Calculated properties

Q: What does HSE06+D3(BJ) give for ZrS$_2$ [P6$_3$/mmc]?
A: The computed smallest direct gap is 1.677 eV.

Task: estimate the RS-DDH result for tetragonal BiOI.
Answer: computed smallest direct gap 2.486 eV
In experiments on it, the smallest direct gap is 1.94 eV (298 K, optical absorption).